Computed values

Q: What does PBEsol give for rutile-type MnF<sub>2</sub>?
A: The theoretical widest gap near the Fermi level is 2.063 eV and the theoretical gap between filled and empty levels is 2.063 eV.
In experiments on it, the band gap is 9.0 eV (rutile).

Task: estimate the HSE06@PBE result for a 2D sheet of Ga1 Se1.
Answer: theoretical widest gap near the Fermi level 2.707 eV and theoretical gap between filled and empty levels 2.707 eV

Q: What does PBE0@PBE give for Mo4SSe7 [Pm]?
A: The theoretical widest gap near the Fermi level is 1.828 eV and the theoretical gap between filled and empty levels is 1.828 eV.

Q: What does HSEsol give for C5 Si4 Sn1 [P3m1]?
A: The theoretical widest gap near the Fermi level is 1.665 eV and the theoretical gap between filled and empty levels is 1.665 eV.